DFT results

InGa3N2As2 [R3m], (11-20) surface, 9.1 Å film by r2SCAN → electron affinity (EA) 4.5 eV
ScBi2InO6 [R3] by r²SCAN0 → theoretical maximum bandgap in the neighbourhood of the Fermi energy 5.384 eV, theoretical energy gap between occupied and unoccupied states 5.384 eV
orthorhombic Ge2 Hf2 Nb1 Ta1 (001) surface [Immm], film thickness 22.0 Å by r²SCAN+SOC (remark: doubtful: it includes the strain energy of another functional's geometry) → E_surf 1.9 J m⁻²
CuAu-ordered CuInS2, point defect Ag_In, 1 in every 8 substituted by r²SCAN+D3(BJ) → ΔE_sub 2.0 eV
cubic Hf1 Ir2 Zn1 (110) surface [Fm-3m], film thickness 4.4 Å by r2SCAN (remark: doubtful) → D(E) averaged from about 0.2 eV below to about 0.2 eV above EF 0.503 states/eV per atom
tetragonal Al1 As2 In2 Sb1 (100) surface [I-4m2], film thickness 8.6 Å by HISS+SOC → IP 5.2 eV
tetragonal Ir2 Mg1 Ta1 (110) surface [P4/mmm], film thickness 8.5 Å by r²SCAN+rVV10 → D(E) averaged from about 0.2 eV below to about 0.2 eV above EF 0.567 states/eV per atom
monoclinic Sb1 Sc1 Se1 Te2 [C2/m], 2D sheet, 2 ML by rVV10 → cleaving energy 0.4 J m⁻²
TiRu3Al2 [P4/mmm] by AM05 → D(E) averaged from about 0.4 eV below to about 0.4 eV above EF 0.648 states/eV per atom
tetragonal Fe1 Zn1 (110) surface [P4/mmm], film thickness 10.7 Å by HSE06 (remark: doubtful: it includes the strain energy of another functional's geometry) → E_surf 1.6 J m⁻²
trigonal Au1 Bi1 Ni1 Sn1 (11-20) surface [P3m1], film thickness 6.3 Å by PBEsol → vacuum work function 4.5 eV
ZnGa2O4 spinel by PBEsol → formation enthalpy -1.9 eV per atom
monoclinic Sc2 Te3 (010) surface [P21/m], film thickness 10.1 Å by HSE06 → theoretical energy gap 1.4 eV
rhombohedral Ag1 Te6 Ti3 (11-20) surface [R-3], film thickness 13.1 Å by HSEsol (remark: doubtful: it includes the strain energy of another functional's geometry) → E_surf 0.4 J m⁻²
tetragonal In1 Pt2 Sb1 Ti2 [I-42d], point defect Ti_Pt^{×}, simulation box of 24 atoms by r2SCAN → net spin magnetic moment per cell 4.02 μ_B, largest single-site spin moment (m_max) 1.305 μ_B
triclinic Ba1 Cu2 Sb2 Se6 (010) surface [P-1], film thickness 20.4 Å by r2SCAN → E_surf 0.1 J m⁻²
rhombohedral Al1 As7 Ga5 In1 [R3m], point defect V_As^{×} (site 4 of 7), simulation box of 42 atoms by HSE06 (remark: doubtful) → net spin magnetic moment per cell 0.500 μ_B, largest single-site spin moment (m_max) 0.131 μ_B
tetragonal Ga3 Ti12 Zn1 [P4/mmm], point defect V_Ti^{×} (site 2 of 5), simulation box of 32 atoms by r²SCAN+SOC → D(E) averaged from about 0.4 eV below to about 0.4 eV above EF 1.061 states/eV per atom
tetragonal In4 Pd2 Rh1 [I4/mmm], point defect C_i^{×}, simulation box of 28 atoms by MS1 → D(E) averaged from about 0.4 eV below to about 0.4 eV above EF 0.426 states/eV per atom
trigonal C1 V2 [P-3m1], point defect Ag_V, 1 in every 18 substituted by r2SCAN → lattice constant a 2.893 Å, cell length c 4.529 Å, ⟨d⟩ from the doped site to its 3 NNs 2.244 Å, relative change in volume per atom 1.796 %
monoclinic Ir1 V9 [C2/m] by HSE06 → D(E) averaged from about 0.2 eV below to about 0.2 eV above EF 0.854 states/eV per atom
Mg3ZnCd2Se3Te3 [Cm] by PBEsol → crystal density 4.659 g cm⁻³, average nearest-neighbor distance ⟨dNN⟩ 2.587 Å, lattice constant a 7.557 Å, unit-cell parameter b 13.10 Å, cell length c 7.509 Å, lattice parameter β (conventional cell) 109.5 deg
Sc6Bi2Se11S [Pm] by PBEsol → formation enthalpy -1.4 eV per atom
CaCu2Si [R-3m], (10-10) surface, 5.9 Å film by r2SCAN → E_surf 1.5 J m⁻²
Cd2HgZnS4 [I-42m] by PBEsol → formation enthalpy -0.6 eV per atom
MgZnSeTe [R3m], Bi substituting for Se, 1 in 16 by PET-OMat-S (machine-learned potential) → ΔE_sub 3.1 eV
Hf8Ru2CoRh [I4/mmm] by PBEsol → V/N 18 A^3/atom
monoclinic Hf2 Se10 V2 Zr1 [C2/m] by LDA (remark: doubtful: it includes the strain energy of another functional's geometry) → formation enthalpy -1.1 eV per atom
Rb4CdZnSn2 [C2/m], Ag substituting for Zn, 1 in 4 by DSH (remark: doubtful) → net spin magnetic moment per cell 1 μ_B
orthorhombic Au5 Cr1 [Cmmm] by PBEsol+DMFT → max. long-lived d moment (PM state) 4.420 μ_B, maximum equal-time d-shell moment 4.490 μ_B
ZrRuAl [P-62m] by r2SCAN → D(E) averaged from about 0.2 eV below to about 0.2 eV above EF 0.715 states/eV per atom
La2Pd4GaAl3 [C222], neutral H interstitial, 30-atom cell by r2SCAN → displacement d_max of the most displaced host atom 0.082 Å